Computed values

At the r2SCAN+rVV10 level, SnAs4S7 (P2_1/m, No. 11) shows an electron effective mass along the b axis of 0.14 m₀, a m_e* (2° from a*) of 0.50 m₀ and a m_e* at 2° from c of 2.1 m₀.

According to DFT (r2SCAN), K3PtO2 (Pnnm, No. 58) has a conduction-band effective mass along a of 25 m₀.

At the r2SCAN+rVV10 level, OsSe2 (C2/m) shows an electron effective mass along an axis tilted 21 degrees from [10−1] of 0.75 m₀, an electron effective mass along the b axis of 0.79 m₀ and an electron effective mass along an axis tilted 20 degrees from [101] of 5.1 m₀.

According to DFT (r2SCAN), CaLa2S2F4 (I4/mmm, No. 139) has a conduction-band effective mass parallel to the ab plane of 0.42 m₀ and an effective mass of electrons along the crystallographic c axis of 2.7 m₀.

At the r2SCAN+rVV10 level, Cd2SiTe4 (I-42m) shows a conduction-band effective mass parallel to the ab plane of 0.82 m₀ and an effective mass of electrons along the crystallographic c axis of 0.93 m₀.

According to DFT (r2SCAN), Ag3PSe4 (Pmn2_1, No. 31) has a conduction-band effective mass along a of 0.17 m₀, an electron effective mass along the b axis of 0.20 m₀ and an effective mass of electrons along the crystallographic c axis of 0.23 m₀.

According to DFT (r2SCAN), Li2PtH4 (I4/mmm) has a conduction-band effective mass parallel to the ab plane of 0.32 m₀ and an effective mass of electrons along the crystallographic c axis of 0.59 m₀.

According to r2SCAN+rVV10, Nb3SBrCl6 (P3m1, No. 156) has a conduction-band effective mass parallel to the ab plane of 7.3 m₀ and an effective mass of electrons along the crystallographic c axis of 1.8 m₀.

At the r2SCAN+rVV10 level, KNaPt(CN)4·3H2O (Cc, No. 9) shows an effective mass of electrons along the crystallographic c axis of 0.14 m₀, an electron effective mass along the b axis of 13 m₀ and an electron effective mass perpendicular to the bc plane of 18 m₀.

At the r2SCAN+U level, Mn3O4 (I41/a) shows a conduction-band effective mass parallel to the ab plane of 2.6 m₀ and an effective mass of electrons along the crystallographic c axis of 5.4 m₀.

At the DFT (r2SCAN) level, B2SO6 (Ibam, No. 72) shows an effective mass of electrons along the crystallographic c axis of 0.50 m₀, an electron effective mass along the b axis of 0.69 m₀ and a conduction-band effective mass along a of 1.2 m₀.

According to DFT (r2SCAN), Ag2PbSiS4 (I222, No. 23) has an effective mass of electrons along the crystallographic c axis of 0.52 m₀, an electron effective mass along the b axis of 0.58 m₀ and a conduction-band effective mass along a of 0.59 m₀.

According to r2SCAN+rVV10, TlPHSe3 (C2/m, No. 12) has an electron effective mass along the b axis of 0.24 m₀, a conduction-band effective mass along a of 0.26 m₀ and a conduction-band effective mass normal to the (001) plane of 1.2 m₀.

At the r2SCAN+rVV10 level, LaAuSnTe3 (Cmcm, No. 63) shows an electron effective mass along the b axis of 0.31 m₀, a conduction-band effective mass along a of 0.38 m₀ and an effective mass of electrons along the crystallographic c axis of 0.39 m₀.

At the DFT (r2SCAN) level, BiScO3 (R3c, No. 161) shows a conduction-band effective mass parallel to the ab plane of 0.71 m₀ and an effective mass of electrons along the crystallographic c axis of 0.61 m₀.

At the r2SCAN+rVV10 level, Ba2MgBr6 (P2_1/c, No. 14) shows an electron effective mass along the b axis of 0.34 m₀, a m_e* (10° from [100]) of 0.36 m₀ and an electron effective mass along a direction 10° from the reciprocal axis c* of 0.40 m₀.

According to r2SCAN+rVV10, C19H15FeNO3 (P-1) has a m_e* at 7° from c of 20 m₀ and a m_e* (8° from a*) of 30 m₀.

At the r2SCAN+rVV10 level, LiYNpS4 (Imma, No. 74) shows an electron effective mass along the b axis of 4.7 m₀, an effective mass of electrons along the crystallographic c axis of 12 m₀ and a conduction-band effective mass along a of 25 m₀.

According to r2SCAN+rVV10, Rb3P11 (Pbcn, No. 60) has a conduction-band effective mass along a of 0.97 m₀, an effective mass of electrons along the crystallographic c axis of 1.4 m₀ and an electron effective mass along the b axis of 1.4 m₀.

At the r2SCAN+rVV10 level, CsSbH2Cl8 (P-1, No. 2) shows an electron effective mass along an axis tilted 5 degrees from [1−11] of 1.8 m₀, an electron effective mass along an axis tilted 6 degrees from [1−1−1] of 2.3 m₀ and an electron effective mass along an axis tilted 15 degrees from [110] of 7.7 m₀.

At the DFT (r2SCAN) level, ZnTiN2 (I-42d, No. 122) shows a conduction-band effective mass parallel to the ab plane of 0.71 m₀ and an effective mass of electrons along the crystallographic c axis of 0.86 m₀.

At the r2SCAN+rVV10 level, C6H16Br6N4O4Re (P-1, No. 2) shows a m_e* (17° from [100]) of 3.7 m₀, an effective electron mass along a direction 22° from [010] of 5.0 m₀ and a conduction-band effective mass normal to the (001) plane of 34 m₀.

At the r2SCAN+rVV10 level, CsBiIn2Cl6 (R3, No. 146) shows a conduction-band effective mass parallel to the ab plane of 2.0 m₀ and an effective mass of electrons along the crystallographic c axis of 1.3 m₀.

According to r2SCAN+U+rVV10, FeCl2 (C2/m, No. 12) has an electron effective mass along the b axis of 0.84 m₀ and a conduction-band effective mass along a of 5.9 m₀.